Simulation summary

boron arsenide (F-43m, No. 216), negative Frank partial dislocation, b = 1/3⟨111⟩, line direction ⟨110⟩, stacking fault on (111), lowest-energy core structure found, dislocation dipole array with core separation 14 Å
functional: r²SCAN
remark: not checked against measurements
minimum B-As bond length at the B core: 1.97 angstrom
d_max(B–As) at the B core: 2.24 angstrom
minimum B-B bond length at the B core: 1.70 angstrom
maximum B–B bond length at the B core: 1.84 angstrom